Relaxed structures from a DFT study of Sn on Cd's site in CdTe (F-43m)

They can include metastable forms and reference structures, such as a clean host or a free molecule. Learned potentials proposed many of the starting structures, and made any amorphous part.

A periodic cell (Cd127SnTe128, charge +2), relaxed in HSE06:
256
Lattice="-13.1276 13.1276 13.1276 13.1276 -13.1276 13.1276 13.1276 13.1276 -13.1276" pbc="T T T"
Cd 9.845 13.128 -9.846
Te 11.489 11.484 -8.211
Cd 6.568 6.569 -6.563
Cd 9.85 9.84 -6.58
Te 8.201 4.931 -4.915
Te 4.924 8.207 -4.92
Te 11.482 8.201 -4.927
Te 8.2 11.483 -4.941
Cd 6.568 3.283 -3.277
Cd 19.696 3.277 -3.265
Cd 3.288 6.57 -3.276
Cd 9.847 6.567 -3.279
Cd 16.415 6.558 -3.288
Cd 13.149 9.824 -3.313
Cd 6.568 9.85 -3.299
Cd 3.284 13.129 -3.279
Cd 9.845 13.128 -3.338
Cd 6.542 16.431 -3.313
Te 11.485 11.488 -1.675
Te 8.206 14.767 -1.675
Te 1.644 1.637 -1.637
Te 21.328 1.645 -1.623
Te 4.924 4.926 -1.639
Te 11.482 4.919 -1.645
Te 18.052 4.921 -1.644
Te 1.643 8.207 -1.639
Te 8.198 8.222 -1.624
Te 14.771 8.202 -1.644
Te 4.939 11.48 -1.624
Te 4.919 18.054 -1.644
Cd 9.935 9.792 -0.054
Cd 13.181 13.038 -0.054
Cd 6.509 13.217 -0.054
Cd 9.756 16.464 -0.054
Cd 0.005 0.005 0.017
Cd 19.685 -0.005 0.017
Cd 3.286 3.283 0.005
Cd 9.85 3.265 -0.005
Cd 16.414 3.277 -0.001
Cd 6.568 6.547 0.005
Cd 13.148 6.533 -0.021
Cd 0 6.569 0.005
Cd 3.264 9.85 0.005
Cd 3.25 16.431 -0.021
Te 1.642 -1.643 1.645
Te 8.201 -1.635 1.638
Te 14.77 -1.637 1.639
Te 21.329 -1.644 1.647
Te -1.638 1.644 1.647
Te 4.921 1.637 1.639
Te 11.489 1.635 1.638
Te 18.048 1.643 1.645
Te 1.648 4.931 1.638
Te 8.201 4.905 1.637
Te 14.772 4.919 1.645
Te 4.939 8.222 1.635
Te 11.484 8.171 1.643
Te 1.622 11.483 1.637
Te 4.888 14.767 1.643
Te 1.636 18.054 1.645
Te -1.639 21.331 1.645
Te 8.23 11.513 1.667
Te 11.46 14.743 1.667
Cd 13.181 9.792 3.193
Cd 6.509 16.464 3.193
Cd 6.558 -3.265 3.277
Cd 13.133 -3.265 3.287
Cd 3.281 0 3.282
Cd 9.845 0 3.282
Cd 16.409 0 3.282
Cd 0.006 3.289 3.281
Cd 6.558 3.266 3.287
Cd 13.132 3.265 3.277
Cd 19.684 3.289 3.283
Cd 9.845 6.507 3.282
Cd -3.282 6.564 3.282
Cd 3.284 6.567 3.283
Cd 16.406 6.567 3.281
Cd -0.017 9.84 3.287
Cd -3.282 13.128 3.282
Cd 3.225 13.128 3.282
Sn 9.845 13.128 3.282
Cd -0.017 16.415 3.277
Cd -3.282 19.691 3.282
Cd 3.284 19.688 3.281
Cd 0.006 22.967 3.283
Cd 6.509 9.792 3.372
Te 8.201 -4.905 4.927
Te 14.772 -4.919 4.919
Te 4.921 -1.637 4.925
Te 11.489 -1.635 4.926
Te 18.048 -1.643 4.919
Te 1.642 1.643 4.919
Te 8.201 1.635 4.926
Te 14.77 1.637 4.925
Te 21.329 1.644 4.917
Te -1.639 4.925 4.919
Te 4.919 4.919 4.919
Te 11.49 4.905 4.927
Te 18.042 4.931 4.926
Te -4.919 8.203 4.925
Te 1.636 8.201 4.919
Te 8.206 8.171 4.921
Te 14.751 8.222 4.929
Te -1.647 11.484 4.926
Te 4.888 11.488 4.921
Te 11.46 11.513 4.897
Te 8.23 14.742 4.897
Te -4.917 14.772 4.926
Te 1.622 14.772 4.927
Te 4.939 18.034 4.929
Te -1.646 18.052 4.925
Te 1.648 21.325 4.926
Cd 0.005 -0.005 6.547
Cd 19.685 0.005 6.547
Cd -3.287 3.287 6.547
Cd 6.568 -6.547 6.559
Cd 13.148 -6.533 6.585
Cd 3.286 -3.282 6.559
Cd 9.85 -3.265 6.569
Cd 16.414 -3.277 6.565
Cd 6.557 0.001 6.571
Cd 13.134 -0.001 6.571
Cd 3.277 3.277 6.564
Cd 9.84 3.265 6.569
Cd 16.404 3.283 6.559
Cd 6.542 6.533 6.585
Cd 13.122 6.547 6.559
Cd -0.005 6.559 6.565
Cd -3.281 9.839 6.57
Cd 3.25 9.824 6.585
Cd 9.756 9.792 6.618
Cd 6.509 13.038 6.618
Cd -6.548 13.133 6.569
Cd -0.017 13.123 6.569
Cd -3.283 16.416 6.571
Cd 3.264 16.405 6.559
Cd 0 19.687 6.559
Te 14.771 -8.202 8.208
Te 4.924 -4.925 8.203
Te 11.482 -4.918 8.209
Te 1.644 -1.637 8.201
Te 8.202 -1.637 8.207
Te 14.776 -1.644 8.213
Te -1.638 1.645 8.187
Te 4.915 1.644 8.213
Te 11.488 1.637 8.207
Te 18.046 1.637 8.201
Te -4.919 4.927 8.201
Te 1.638 4.921 8.207
Te 8.208 4.919 8.209
Te 14.766 4.926 8.203
Te -1.639 8.197 8.213
Te 4.919 8.202 8.208
Te 11.493 8.222 8.188
Te -4.919 11.484 8.207
Te 1.636 11.491 8.208
Te 8.206 11.488 8.239
Te 14.751 11.48 8.188
Te -8.201 14.765 8.209
Te -1.645 14.771 8.207
Te 4.939 14.775 8.188
Te 11.484 14.767 8.239
Te 1.643 18.049 8.203
Te 8.198 18.034 8.188
Cd 9.847 -6.567 9.843
Cd 6.568 -3.283 9.841
Cd 3.278 -0.001 9.849
Cd 9.845 0 9.846
Cd -0.005 3.277 9.829
Cd 13.123 3.283 9.841
Cd -3.284 6.561 9.849
Cd 9.844 6.567 9.843
Cd 16.403 6.57 9.839
Cd -6.565 9.85 9.841
Cd -3.282 13.128 9.846
Cd 3.284 13.126 9.843
Cd 0 16.405 9.841
Cd 13.148 -9.824 9.877
Cd 13.128 -3.277 9.85
Cd 6.563 3.277 9.85
Cd 3.275 6.558 9.852
Cd -0.005 9.845 9.85
Cd 6.542 9.824 9.877
Cd 13.122 9.85 9.863
Cd 9.845 13.128 9.903
Te 11.482 -8.201 11.491
Te 8.201 -4.931 11.479
Te 4.927 -1.637 11.483
Te 11.482 -1.643 11.485
Te 1.623 1.648 11.504
Te 8.208 1.643 11.485
Te 14.764 1.637 11.483
Te -1.635 4.906 11.504
Te 4.92 4.921 11.489
Te 11.489 4.931 11.479
Te -4.919 8.209 11.483
Te 1.638 8.202 11.489
Te 8.208 8.201 11.491
Te 14.766 8.207 11.484
Te -8.213 11.484 11.479
Te -1.639 11.491 11.485
Te 4.919 11.491 11.491
Te 11.49 11.483 11.505
Te -4.926 14.765 11.485
Te 1.648 14.772 11.479
Cd 9.85 -9.84 13.144
Cd 6.568 -6.568 13.127
Cd 3.313 -3.303 13.106
Cd 9.844 -3.288 13.121
Cd 6.58 -0.005 13.122
Cd 13.111 0.005 13.122
Cd 3.298 3.277 13.132
Cd 9.846 3.289 13.121
Cd -6.586 6.595 13.106
Cd -0.005 6.581 13.132
Cd 6.563 6.559 13.132
Cd 13.123 6.569 13.127
Cd 3.277 9.845 13.132
Cd 9.84 9.84 13.144
Cd -9.851 9.85 13.127
Cd -3.287 9.862 13.122
Cd -6.571 13.127 13.121
Cd 0.006 13.129 13.121
Te 8.202 -8.203 14.773
Te 4.927 -4.926 14.773
Te 11.482 -4.924 14.766
Te 1.675 -1.639 14.77
Te 8.21 -1.644 14.766
Te 4.94 1.645 14.765
Te 11.48 1.644 14.765
Te 1.623 4.906 14.762
Te 8.208 4.925 14.766
Te -4.922 4.957 14.77
Te -8.209 8.209 14.773
Te -1.638 8.223 14.765
Te 4.915 8.197 14.766
Cd 6.58 -3.287 16.405
Cd 3.338 0 16.41
Cd 6.58 3.287 16.414
Cd -3.282 6.621 16.41
Cd 3.278 6.561 16.411
Cd 6.557 9.839 16.409
Cd 0.054 3.336 16.499
Te 1.675 1.639 18.049
Te 4.927 4.927 18.046
Te -1.643 4.957 18.049
Te 8.202 8.203 18.047
Te 4.94 -1.645 18.054
Cd 6.563 -6.559 19.687
Cd 3.298 -3.277 19.687
Cd 0.053 0.09 19.746
Cd -3.193 3.336 19.745
Cd 3.313 3.303 19.713
Te 4.92 -4.921 21.33
Cd 3.278 0.002 22.97

A periodic cell (Cd127SnTe128, charge +1, net moment 1 μB), relaxed in HSE06:
256
Lattice="-13.1276 13.1276 13.1276 13.1276 -13.1276 13.1276 13.1276 13.1276 -13.1276" pbc="T T T"
Cd 13.085 9.798 -9.798
Cd 9.798 13.086 -9.798
Te 8.204 8.205 -8.204
Te 14.777 8.197 -8.196
Te 11.487 11.487 -8.188
Te 8.196 14.777 -8.196
Cd 6.562 6.562 -6.562
Cd 13.125 6.555 -6.555
Cd 6.555 13.126 -6.555
Cd 9.835 9.836 -6.548
Te 8.207 4.925 -4.924
Te 14.771 4.92 -4.92
Te 4.924 8.207 -4.924
Te 11.489 8.203 -4.92
Te 8.203 11.489 -4.92
Te 4.92 14.771 -4.92
Cd 6.577 3.283 -3.282
Cd 13.127 3.281 -3.281
Cd 19.675 3.292 -3.292
Cd 3.282 6.577 -3.282
Cd 9.847 6.563 -3.279
Cd 16.407 6.565 -3.28
Cd 6.562 9.847 -3.279
Cd 13.125 9.843 -3.274
Cd 3.281 13.127 -3.281
Cd 9.843 13.126 -3.274
Cd 6.565 16.407 -3.28
Cd 3.292 19.676 -3.292
Te 1.695 1.694 -1.695
Te 8.212 1.643 -1.643
Te 14.767 1.641 -1.641
Te 21.316 1.641 -1.64
Te 4.931 4.931 -1.649
Te 11.488 4.923 -1.641
Te 18.048 4.924 -1.638
Te 1.643 8.212 -1.643
Te 8.207 8.207 -1.643
Te 14.769 8.204 -1.639
Te 4.923 11.488 -1.641
Te 11.487 11.487 -1.639
Te 1.64 14.767 -1.64
Te 8.204 14.769 -1.639
Te 4.924 18.048 -1.638
Te 1.641 21.316 -1.64
Sn 0 0.001 0.001
Cd 6.59 0 0
Cd 13.127 0 0
Cd 19.664 0 0
Cd 3.329 3.329 0.042
Cd 9.853 3.284 0.002
Cd 16.402 3.284 -0.002
Cd 0 6.591 0
Cd 6.572 6.572 0.002
Cd 13.127 6.564 0
Cd 9.846 9.847 0.001
Cd 3.284 9.853 0.002
Cd 0 13.128 0
Cd 6.563 13.128 0
Cd 3.284 16.402 -0.002
Cd 0 19.665 0
Te 8.212 -1.643 1.643
Te 14.767 -1.641 1.641
Te 21.316 -1.641 1.641
Te 4.938 1.641 1.641
Te 11.488 1.641 1.641
Te 18.042 1.643 1.643
Te 1.64 4.939 1.641
Te 8.207 4.924 1.639
Te 14.767 4.923 1.642
Te -1.643 8.212 1.643
Te 4.924 8.207 1.639
Te 11.486 8.204 1.64
Te 1.641 11.488 1.641
Te 8.204 11.486 1.64
Te -1.641 14.767 1.641
Te 4.923 14.767 1.642
Te 1.643 18.043 1.643
Te -1.641 21.317 1.641
Te 1.695 -1.695 1.694
Te -1.696 1.696 1.696
Cd 6.577 -3.282 3.283
Cd 13.127 -3.281 3.281
Cd 19.676 -3.292 3.293
Cd 3.329 0.042 3.329
Cd 9.853 0.002 3.285
Cd 16.402 -0.002 3.285
Cd 0.042 3.329 3.33
Cd 6.579 3.292 3.292
Cd 13.128 3.281 3.281
Cd 19.678 3.282 3.283
Cd -3.283 6.577 3.283
Cd 3.292 6.579 3.292
Cd 9.848 6.565 3.281
Cd 16.408 6.563 3.28
Cd 6.565 9.848 3.281
Cd 13.129 9.843 3.275
Cd 0.002 9.853 3.285
Cd -3.281 13.127 3.281
Cd 3.281 13.128 3.281
Cd 9.843 13.13 3.275
Cd -0.002 16.402 3.285
Cd 6.562 16.408 3.28
Cd -3.292 19.676 3.292
Cd 3.282 19.678 3.283
Te 8.207 -4.924 4.925
Te 14.771 -4.92 4.921
Te 4.93 -1.649 4.931
Te 11.488 -1.641 4.924
Te 18.048 -1.638 4.925
Te 1.641 1.641 4.939
Te 8.207 1.639 4.925
Te 14.767 1.641 4.924
Te -1.65 4.931 4.931
Te 4.923 4.923 4.924
Te 11.484 4.92 4.921
Te 18.048 4.925 4.925
Te -4.925 8.207 4.925
Te 1.638 8.207 4.924
Te 8.203 8.203 4.921
Te 14.766 8.203 4.921
Te -1.642 11.488 4.924
Te 4.92 11.484 4.921
Te 11.485 11.485 4.916
Te -4.92 14.771 4.921
Te 1.641 14.767 4.924
Te 8.203 14.766 4.921
Te -1.639 18.049 4.925
Te 4.924 18.048 4.925
Cd 6.562 -6.562 6.562
Cd 13.125 -6.555 6.556
Cd 3.282 -3.282 6.577
Cd 9.847 -3.279 6.563
Cd 16.407 -3.281 6.565
Cd 0 0 6.591
Cd 6.572 0.002 6.573
Cd 13.127 0 6.564
Cd -3.283 3.283 6.577
Cd 3.292 3.292 6.58
Cd 9.848 3.281 6.565
Cd 16.408 3.279 6.563
Cd -6.562 6.562 6.562
Cd 0.002 6.572 6.573
Cd 6.565 6.566 6.566
Cd 13.129 6.555 6.556
Cd -3.279 9.847 6.563
Cd 3.28 9.848 6.565
Cd 9.845 9.846 6.551
Cd -6.555 13.126 6.555
Cd 0 13.128 6.564
Cd 6.555 13.13 6.556
Cd -3.281 16.407 6.565
Cd 3.279 16.408 6.563
Te 8.204 -8.204 8.205
Te 14.777 -8.197 8.197
Te 4.924 -4.925 8.208
Te 11.489 -4.921 8.204
Te 1.643 -1.643 8.213
Te 8.207 -1.643 8.208
Te 14.769 -1.639 8.204
Te -1.643 1.643 8.213
Te 4.924 1.639 8.207
Te 11.486 1.639 8.205
Te -4.925 4.925 8.208
Te 1.638 4.924 8.207
Te 8.203 4.92 8.203
Te 14.766 4.921 8.204
Te -8.205 8.204 8.205
Te -1.643 8.207 8.207
Te 4.92 8.203 8.203
Te 11.478 8.197 8.197
Te -4.921 11.489 8.203
Te 1.639 11.486 8.204
Te 8.197 11.479 8.197
Te -8.197 14.777 8.197
Te -1.64 14.769 8.204
Te 4.92 14.766 8.204
Cd 13.085 -9.798 9.798
Cd 9.835 -6.548 9.836
Cd 6.562 -3.279 9.847
Cd 13.125 -3.275 9.844
Cd 9.846 0.001 9.847
Cd 6.565 3.281 9.849
Cd 13.129 3.275 9.844
Cd -3.279 6.563 9.847
Cd 3.281 6.565 9.849
Cd 9.845 6.551 9.846
Cd -6.548 9.835 9.835
Cd 0 9.847 9.847
Cd 6.551 9.845 9.846
Cd 13.17 9.798 9.798
Cd -9.798 13.085 9.798
Cd -3.275 13.126 9.843
Cd 3.274 13.13 9.843
Cd 9.798 13.17 9.799
Cd 3.284 0.002 9.853
Cd 0.002 3.284 9.853
Te 11.434 11.433 11.433
Te 11.487 -8.189 11.487
Te 8.203 -4.921 11.489
Te 4.923 -1.641 11.489
Te 11.487 -1.639 11.487
Te 1.641 1.641 11.488
Te 8.204 1.639 11.486
Te -1.642 4.923 11.488
Te 4.92 4.921 11.485
Te 11.485 4.916 11.485
Te -4.921 8.203 11.489
Te 1.639 8.204 11.486
Te 8.197 8.197 11.479
Te -8.189 11.487 11.487
Te -1.64 11.487 11.487
Te 4.915 11.485 11.485
Cd 9.797 -9.797 13.086
Cd 6.555 -6.555 13.126
Cd 3.281 -3.281 13.127
Cd 9.843 -3.275 13.126
Cd 0 0 13.128
Cd 6.564 0 13.128
Cd -3.281 3.281 13.127
Cd 3.281 3.281 13.129
Cd 9.843 3.275 13.13
Cd -6.555 6.555 13.126
Cd 0 6.564 13.128
Cd 6.555 6.556 13.13
Cd -9.797 9.797 13.085
Cd -3.275 9.843 13.126
Cd 3.274 9.843 13.13
Cd 9.799 9.799 13.17
Te 8.196 -8.196 14.778
Te 4.92 -4.92 14.771
Te 1.64 -1.641 14.767
Te 8.204 -1.639 14.769
Te -1.641 1.641 14.767
Te 4.923 1.642 14.767
Te -4.921 4.92 14.771
Te 1.641 4.923 14.767
Te 8.203 4.921 14.766
Te -8.197 8.197 14.778
Te -1.64 8.204 14.769
Te 4.92 8.203 14.767
Cd 6.565 -3.281 16.407
Cd 3.284 -0.002 16.402
Cd -0.002 3.285 16.402
Cd 6.562 3.28 16.409
Cd -3.281 6.565 16.407
Cd 3.279 6.563 16.408
Te 4.924 -1.638 18.048
Te 1.643 1.643 18.043
Te -1.639 4.924 18.048
Te 4.924 4.925 18.048
Cd 3.292 -3.292 19.676
Cd 0 0 19.665
Cd -3.292 3.292 19.676
Cd 3.282 3.283 19.678
Te 1.641 -1.641 21.316
Te -1.641 1.641 21.317

A periodic cell (Cd127SnTe128), relaxed in HSE06:
256
Lattice="-13.1276 13.1276 13.1276 13.1276 -13.1276 13.1276 13.1276 13.1276 -13.1276" pbc="T T T"
Sn 13.13 9.846 -9.845
Te 8.203 8.204 -8.203
Te 14.896 8.076 -8.077
Te 11.359 11.612 -8.079
Cd 6.561 6.564 -6.563
Cd 13.126 6.513 -6.512
Cd 9.795 9.845 -6.513
Te 8.206 4.925 -4.924
Te 14.78 4.886 -4.885
Te 4.921 8.206 -4.922
Te 11.485 8.203 -4.921
Te 8.168 11.499 -4.886
Te 4.914 14.774 -4.917
Cd 6.566 3.285 -3.284
Cd 13.124 3.259 -3.258
Cd 19.693 3.28 -3.279
Cd 9.845 6.563 -3.279
Cd 16.415 6.559 -3.273
Cd 6.54 9.843 -3.258
Cd 13.127 9.846 -3.281
Cd 3.278 13.127 -3.28
Cd 9.84 13.134 -3.273
Cd 6.561 16.412 -3.279
Cd 3.282 19.691 -3.284
Te 8.212 1.647 -1.646
Te 14.77 1.626 -1.625
Te 21.334 1.639 -1.639
Te 4.928 4.931 -1.646
Te 11.487 4.923 -1.64
Te 18.055 4.918 -1.633
Te 1.639 8.205 -1.64
Te 8.204 8.206 -1.64
Te 14.769 8.204 -1.643
Te 4.908 11.489 -1.626
Te 11.486 11.488 -1.643
Te 1.64 14.768 -1.641
Te 8.199 14.774 -1.633
Te 4.92 18.053 -1.639
Te 1.642 21.331 -1.642
Cd 6.572 0.006 -0.005
Cd 13.124 -0.01 0.01
Cd 19.688 0.001 0
Cd 3.287 3.291 -0.005
Cd 9.848 3.284 0.002
Cd 16.408 3.281 0.003
Cd 0 6.562 0
Cd 6.565 6.567 0.001
Cd 13.128 6.564 -0.001
Cd 3.272 9.843 0.01
Cd 9.845 9.847 -0.001
Cd -0.001 13.13 0
Cd 6.562 13.127 0.003
Cd 3.282 16.407 0
Te 1.768 -1.513 1.513
Te 8.202 -1.64 1.641
Te 14.771 -1.645 1.645
Te 21.33 -1.639 1.64
Te 11.485 1.64 1.643
Te 18.049 1.642 1.642
Te 4.959 1.678 1.63
Te 1.641 4.921 1.641
Te 8.219 4.938 1.639
Te 14.766 4.924 1.641
Te -1.637 8.202 1.645
Te 4.922 8.204 1.643
Te 11.49 8.209 1.638
Te 1.636 11.49 1.645
Te 8.205 11.485 1.641
Te 14.764 11.483 1.638
Te -1.642 14.771 1.641
Te 4.923 14.768 1.642
Te 1.642 18.049 1.64
Cd 6.563 -3.282 3.282
Cd 13.127 -3.281 3.282
Cd 19.69 -3.281 3.282
Cd 9.843 0 3.282
Cd 16.411 0 3.283
Cd 3.331 0.05 3.283
Cd 22.923 0.051 3.281
Cd -0.001 3.283 3.282
Cd 6.586 3.305 3.285
Cd 13.127 3.282 3.282
Cd 19.668 3.305 3.28
Cd -3.282 6.562 3.283
Cd 3.282 6.562 3.282
Cd 9.855 6.574 3.285
Cd 16.399 6.574 3.279
Cd 0 9.846 3.282
Cd 6.563 9.846 3.282
Cd 13.127 9.846 3.282
Cd -3.282 13.13 3.282
Cd 3.282 13.13 3.283
Cd 9.855 13.118 3.279
Cd 0 16.409 3.282
Cd 6.587 16.386 3.279
Cd 3.333 19.64 3.281
Te 8.202 -4.923 4.924
Te 14.771 -4.918 4.919
Te 4.923 -1.639 4.925
Te 11.483 -1.644 4.919
Te 18.052 -1.64 4.924
Te 1.642 1.642 4.925
Te 8.205 1.642 4.923
Te 14.768 1.641 4.922
Te 21.296 1.678 4.935
Te -1.642 4.921 4.924
Te 4.923 4.924 4.923
Te 11.488 4.924 4.924
Te 18.035 4.938 4.925
Te -4.923 8.204 4.921
Te 1.637 8.202 4.919
Te 8.205 8.207 4.924
Te 14.764 8.209 4.927
Te -1.637 11.49 4.919
Te 4.922 11.488 4.922
Te 11.49 11.483 4.927
Te -4.923 14.768 4.923
Te 1.641 14.771 4.924
Te 8.219 14.754 4.925
Te -1.643 18.049 4.925
Te 4.96 18.014 4.935
Cd 6.572 -6.569 6.57
Cd 13.124 -6.554 6.554
Cd 3.332 -3.28 6.614
Cd 9.843 -3.282 6.564
Cd 16.411 -3.281 6.564
Cd 0 0.049 6.613
Cd 6.566 0.001 6.565
Cd 13.13 -0.009 6.555
Cd 19.682 0.006 6.57
Cd -3.288 3.291 6.57
Cd 3.282 3.285 6.565
Cd 9.846 3.281 6.562
Cd 16.406 3.284 6.563
Cd -0.001 6.562 6.564
Cd 6.562 6.565 6.562
Cd 13.126 6.564 6.566
Cd -3.273 9.843 6.554
Cd 3.272 9.849 6.555
Cd 9.845 9.845 6.566
Cd -6.563 13.127 6.561
Cd 0 13.13 6.564
Cd 6.565 13.125 6.563
Cd -3.283 16.407 6.565
Cd 3.287 16.401 6.57
Te 8.212 -8.21 8.211
Te 14.77 -8.189 8.19
Te 4.959 -4.934 8.242
Te 11.485 -4.921 8.204
Te 1.642 -1.639 8.206
Te 8.205 -1.641 8.205
Te 14.768 -1.642 8.204
Te 4.92 1.639 8.203
Te 11.484 1.627 8.191
Te -1.652 1.677 8.241
Te -4.929 4.931 8.21
Te 1.64 4.924 8.205
Te 8.199 4.918 8.198
Te 14.767 4.923 8.204
Te -8.205 8.206 8.204
Te -1.64 8.204 8.204
Te 4.908 8.203 8.191
Te 11.485 8.204 8.207
Te -4.908 11.489 8.19
Te 1.639 11.487 8.204
Te 8.204 11.486 8.204
Te -1.641 14.768 8.205
Te 4.928 14.761 8.211
Cd 13.125 -9.822 9.823
Cd 9.848 -6.562 9.848
Cd 16.408 -6.56 9.845
Cd 13.127 -3.281 9.846
Cd 3.282 0.001 9.848
Cd 9.846 -0.002 9.845
Cd 6.561 3.28 9.844
Cd 13.13 3.26 9.824
Cd -3.281 6.567 9.848
Cd 3.279 6.565 9.845
Cd 9.84 6.559 9.838
Cd -6.541 9.843 9.823
Cd -0.001 9.846 9.846
Cd 6.541 9.849 9.824
Cd 13.127 9.846 9.846
Cd -3.28 13.127 9.845
Cd 3.28 13.125 9.848
Cd 9.845 13.129 9.844
Cd 6.586 -3.279 9.869
Cd 0.002 3.305 9.869
Te -8.168 11.499 11.45
Te 14.78 -11.449 11.45
Te 11.487 -8.203 11.487
Te 8.219 -4.925 11.502
Te 4.923 -1.641 11.488
Te 11.488 -1.64 11.488
Te 1.64 1.642 11.488
Te 8.199 1.634 11.482
Te -1.643 4.938 11.502
Te 4.915 4.918 11.482
Te 11.475 4.888 11.452
Te -4.922 8.206 11.487
Te 1.641 8.207 11.488
Te 8.169 8.194 11.452
Te -1.642 11.485 11.488
Te 4.922 11.486 11.487
Te 11.485 11.489 11.486
Cd 13.126 -13.076 13.077
Cd 9.845 -9.843 13.127
Cd 6.565 -6.562 13.131
Cd 3.281 -3.282 13.126
Cd 9.855 -3.279 13.138
Cd -0.001 0 13.126
Cd 6.562 -0.002 13.129
Cd -3.281 3.284 13.131
Cd 3.279 3.281 13.129
Cd 9.84 3.274 13.123
Cd 13.129 6.515 13.079
Cd -6.562 6.563 13.127
Cd 0.002 6.574 13.138
Cd 6.555 6.559 13.123
Cd -9.795 9.845 13.077
Cd -3.284 9.847 13.128
Cd 3.283 9.845 13.128
Cd 9.796 9.848 13.078
Te 11.362 8.081 14.645
Te 11.485 -11.485 14.767
Te 8.204 -8.204 14.77
Te 4.922 -4.921 14.768
Te 8.205 -1.64 14.771
Te -1.64 1.64 14.768
Te 4.908 1.627 14.767
Te -4.922 4.923 14.769
Te 1.641 4.924 14.771
Te 8.169 4.888 14.758
Te -8.204 8.203 14.767
Te -1.645 8.209 14.773
Te 4.924 8.204 14.768
Cd 6.563 -3.282 16.41
Cd 3.272 -0.009 16.413
Cd -0.001 3.282 16.41
Cd 6.541 3.26 16.413
Cd 9.795 6.514 16.412
Cd -3.284 6.564 16.41
Cd 3.283 6.564 16.409
Te -1.642 4.924 18.049
Te 4.922 -1.642 18.051
Te 1.639 1.641 18.051
Te 4.922 4.923 18.05
Cd 6.562 -6.561 19.691
Cd 3.281 -3.281 19.694
Cd 0 0 19.694
Cd -3.279 3.281 19.691
Cd 3.28 3.284 19.689
Te 1.641 -1.64 21.335
Te -1.641 1.642 21.332
Te 4.928 1.647 21.325
Cd 3.287 0.006 22.965
